stannite Ag<sub>2</sub>ZnSiS<sub>4</sub> by DFT-r2SCAN -> calculated density 4.37 g cm⁻³, energy relative to competing phases 34 meV per atom, cohesive energy per atom 3.54 eV per atom [experiment: Ag2ZnSiS4 (monoclinic, Pc): density 4.366 g/cm³ (calculated from X-ray cell)]
Sc2TiN3 (P-3m1) by r²SCAN+rVV10 -> calculated density 4.71 g cm⁻³, energy relative to competing phases 1 meV per atom, cohesive energy per atom 6.81 eV per atom, DOS(E<sub>F</sub>) 0.21 per eV per atom